First-principles data

B2GP-PLYP-D3(BJ)//ωB97X-D3(BJ) gives the gas-phase dissociative ionization e⁻ + BCl2(hfac) → BCl(hfac)⁺ + Cl + 2 e⁻ (hfac: hexafluoroacetylacetonato) (remark: not checked against measurements) an E$_{th}$ (thermochemical, 0 K) of 10.45 eV.
r2SCAN-D4//ωB97X-D3(BJ) predicts that the gas-phase ion-pair formation e⁻ + ScEt2(OH) → ScEt2⁺ (rearranged) + OH⁻ + e⁻ (remark: not checked against measurements) has an E$_{th}$ (thermochemical, 0 K) of 9.14 eV.